Computed values

## hexagonal Gd2Au2GaP (gadolinium gold gallium phosphide) (space group P-6m2, hexagonal), P = 4 GPa
PBEsol results
volume: 20 Å³ per atom